First-principles data

| crystal | symmetry | system | functional | remark | surface energy per unit area [J/m²] |
|---|---|---|---|---|---|
| KBePS4 | I-4 | (110) surface | r²SCAN+rVV10 | perhaps lowered by a distortion | 0.30 |
| As2BaNiRu | P4/nmm | (001) slab, different surface termination, without spin polarization | r²SCAN+rVV10 | - | 1.04 |